Calculated properties

Calculations on HgMg$_2$O$_3$ (P4$_2$/mmc) with PBEsol yield an effective mass of electrons of 0.24 m0.
With r²SCAN, we obtain for AuMgRbTe$_2$ (Cmme) (remark: doubtful) an effective mass of electrons of 0.36 m0.